DFT results

Task: estimate the DD-RSH-CAM result for F on O's site in WO3 (P21/c) (on the 4e site with 2 W neighbours at a mean 1.91 Å).
Answer: distance from the F atom to its nearest neighbour, W (charge +1) 2.02 Å, displacement of the F atom from the lattice site (charge +1) 0.05 Å, distance from the F atom to its nearest neighbour, W (charge 0) 2.02 Å and displacement of the F atom from the lattice site (charge 0) 0.07 Å